Simulation summary

Compound & Case & Theory & Remark & Initial-state O 1s binding energy relative to the average for oxygen in the defect-free film [eV] & Defect-induced initial-state shift in the O 1s binding energy of the same atom [eV] \\
\hline
InGaZnO$_4$ in the amorphous phase & O atom (bonded to 1 Ga and 2 Zn; to 1 Ga and 3 Zn without the defect; 3.87 Å from the defect) at an O vacancy (charge 0; the missing O was bonded to 1 In, 1 Ga and 2 Zn; nearest metals Ga at 1.7 Å, Zn at 1.8 Å, Zn at 2.3 Å, In at 2.4 Å and Zn at 3.2 Å) & r²SCAN & not checked against measurements; a learned potential made the glass; with the core hole its sign may differ & -0.07 & -0.53 \\
amorphous In-Ga-Zn-O (In:Ga:Zn = 4:1:1) & O atom (bonded to 2 In and 1 Ga; 3.83 Å from the defect) at an O vacancy (charge +2; the missing O was bonded to 4 In; nearest metals In at 2.2 Å, In at 2.2 Å, In at 2.7 Å, In at 3.4 Å and In at 3.7 Å) & r²SCAN & not checked against measurements; a learned potential made the glass; includes a lasting rearrangement of the glass; without the cell's charged background, about 0.2 eV higher per unit of positive charge; with the core hole its sign may differ & 0.42 & 0.01 \\
amorphous In-Ga-O with In:Ga = 1:1 & O atom (bonded to 3 In and 1 Ga; to 2 In and 1 Ga without the defect; 3.84 Å from the defect) at an O vacancy (charge 0; the missing O was bonded to 1 In and 2 Ga; nearest metals Ga at 1.7 Å, Ga at 1.7 Å, In at 2.5 Å, In at 2.9 Å and Ga at 3.2 Å) & r²SCAN & not checked against measurements; a learned potential made the glass; with the core hole its sign may differ & 0.04 & 0.27 \\
amorphous Ga-Zn-O with Ga:Zn = 1:1 & O atom (bonded to 2 Ga and 2 Zn; 3.84 Å from the defect) at interstitial H (charge +1; as a hydroxyl; nearest metals Ga at 2.2 Å, Zn at 2.4 Å, Zn at 2.5 Å, Zn at 2.6 Å and Ga at 2.7 Å) & r²SCAN & not checked against measurements; a learned potential made the glass; without the cell's charged background, about 0.2 eV higher per unit of positive charge; with the core hole its sign may differ & 1.00 & 0.30 \\
Ga$_2$O$_3$ in the amorphous phase & O atom (bonded to 3 Ga; 2.58 Å from the defect) at interstitial H (charge -1; as H on metal; nearest metals Ga at 1.6 Å, Ga at 2.1 Å, Ga at 2.8 Å, Ga at 2.8 Å and Ga at 3.5 Å) & r²SCAN & not checked against measurements; a learned potential made the glass; usually not the lowest form at this charge; without the cell's charged background, about 0.2 eV higher per unit of positive charge; with the core hole its sign may differ & -0.23 & -0.24 \\
amorphous In-Zn-O with In:Zn = 2:1 & O atom (bonded to 2 In and 1 Zn; 3.57 Å from the defect) at an O vacancy holding one H (charge +1; as H on metal; the missing O was bonded to 4 In; nearest metals In at 2.1 Å, In at 2.2 Å, In at 2.6 Å, In at 3.0 Å and In at 3.5 Å) & r²SCAN & not checked against measurements; a learned potential made the glass; without the cell's charged background, about 0.2 eV higher per unit of positive charge; with the core hole its sign may differ & -0.51 & 0.19 \\
amorphous In-Zn-O with In:Zn = 1:1 & O atom (bonded to 2 In and 1 Zn; to 3 In and 1 Zn without the defect; 1.60 Å from the defect) at interstitial H (charge +1; as a hydroxyl; nearest metals In at 2.3 Å, Zn at 2.5 Å, In at 2.6 Å, In at 2.6 Å and In at 2.9 Å) & r²SCAN & not checked against measurements; a learned potential made the glass; without the cell's charged background, about 0.2 eV higher per unit of positive charge; with the core hole its sign may differ & -0.20 & 0.01 \\
amorphous In-Ga-Zn-O (In:Ga:Zn = 1:1:2) & O atom (bonded to 1 In, 1 Ga and 2 Zn; 3.36 Å from the defect) at interstitial H (charge +1; as a hydroxyl; nearest metals Zn at 2.2 Å, Zn at 2.4 Å, Zn at 2.5 Å, Ga at 2.5 Å and In at 2.7 Å) & r²SCAN & not checked against measurements; a learned potential made the glass; without the cell's charged background, about 0.2 eV higher per unit of positive charge; with the core hole its sign may differ & 0.42 & 0.06 \\